First-principles data

Task: estimate the r2SCAN+rVV10 (on a learned potential's structures, which DFT didn't relax again where its forces were small, with any size correction from that potential's own relaxations) result for Ag₃Se₄Cl (R3m).
Answer: migration barrier for vacancy-mediated Ag diffusion 0.40 eV